Calculated properties

According to mBEEF, AsMg2O6Y (R3) (ordered, space group R3, 23% unlike pairs) has an energy measured from that of the R3 ordering with an unlike-pair fraction of 100% of 7.804 meV per atom.
At the r2SCAN level, the Sr-Ba-Au compound SrBa3Au4 (P3m1) shows an elastic modulus C33 of 20.41 GPa, an elastic modulus C44 of 3.92 GPa, a Poisson's ratio from the Hill-averaged bulk and shear moduli of 0.343, a speed of sound (longitudinal, polycrystalline) of 2.166 km s⁻¹, a v_t (polycrystal) of 1.058 km s⁻¹ and an elastic-constant Debye temperature T_D of 103.2 K.
According to HISS, CuNiPdSi3Y3 (P-6) has an average volume per atom of 17.6 Å³ per atom.
According to LDA, the tin germanide SnGe (Pmma) has a v_t (polycrystal) of 2.300 km s⁻¹ and an elastic-constant Debye temperature T_D of 249.8 K.
According to r2SCAN, the Ti-Ru-Fe compound Ti3Ru2Fe (P4/mmm) (at 12 GPa) has a ΔV/V of -4.794 %.
At the MGGAC level, LaMn2NSi (Cmcm) shows a net magnetization of 0.00 μB per atom.
At the HSE06 level, C2Hf4InSb (P-6m2) (at 7.5 GPa) (remark: doubtful: the average over energy may be far from the value at the Fermi level itself, and can even change the other way) shows a D(E) averaged from about 0.2 eV below to about 0.2 eV above E_F of 0.245 states/eV per atom.
At the r2SCAN level, AuAgPdSn (Ama2) (on the lattice of AuCuPdSn) shows a D(E) averaged from about 0.2 eV below to about 0.2 eV above E_F of 0.341 states/eV per atom.
According to MACE-MPA-0 (machine-learned potential), ScTaNi4Ga2 (P-6m2) has an average volume per atom of 14.1 Å³ per atom.
At the HSE06 level, the lanthanum iron germanide LaFe2Ge (P63/mmc) (remark: doubtful: the cell isn't fully relaxed) shows a calculated band-gap energy of 0.00 eV.
At the PBEsol level, the Mn-Ru-Ga compound Mn2RuGa (P4/mmm) (at 2 GPa) shows a net magnetization of 0.00 μB per atom. Experiment gives Mn2RuGa (C1b, F-43m) a saturation moment per atom of 0.1 μB (cubic film).
At the AM05 level, Ge6Si3C (R3m) shows a D(E) averaged from about 0.2 eV below to about 0.2 eV above E_F of 0.057 states/eV per atom.
According to GW (G0W0@HSE06), chalcopyrite silver indium selenide (I-42d) (ε_[001] = +0.8%, uniaxial) has a calculated band-gap energy of 0.99 eV. Experimentally, unstrained AgInSe2 (chalcopyrite, I-42d) has a band gap of 1.2 eV (direct).
According to HSE06, the aluminum lead niobium oxide AlPb2NbO6 (Amm2) has a calculated direct band gap of 2.502 eV.
At the PBEsol level, Ge2O5Zn (P-1) shows a m_e* of 0.25 mₑ.
At the PBEsol level, the Mn-Pd-Al compound MnPd2Al (P4/mmm) (remark: not the ground state) shows an average volume per atom of 14.1 Å³ per atom.